{"compound": "gaseous BBrI", "system": "name: bromoiodoboron", "method": "ωB97M-V//ωB97X-D3(BJ)", "boron 2s content of the orbital containing the added electron in the relaxed negative ion [%]": 37, "boron 2p content of the orbital containing the added electron in the relaxed negative ion [%]": 26, "iodine 5p content of the orbital containing the added electron in the relaxed negative ion [%]": 20, "bromine 4p content of the orbital containing the added electron in the relaxed negative ion [%]": 12, "contribution from outside the free atoms' occupied shells to the extra electron's orbital in the optimised anion [%]": 5, "rms radius of the added electron's orbital at the anion equilibrium geometry [Å]": 2.0}
{"compound": "gaseous B(OiPr)2", "system": "name: diisopropoxoboron", "method": "ωB97M-V//ωB97X-D3(BJ)", "boron 2s content of the orbital containing the added electron in the relaxed negative ion [%]": 37, "boron 2p content of the orbital containing the added electron in the relaxed negative ion [%]": 34, "oxygen 2p content of the orbital containing the added electron in the relaxed negative ion [%]": 10, "contribution from outside the free atoms' occupied shells to the extra electron's orbital in the optimised anion [%]": 12, "rms radius of the added electron's orbital at the anion equilibrium geometry [Å]": 1.8}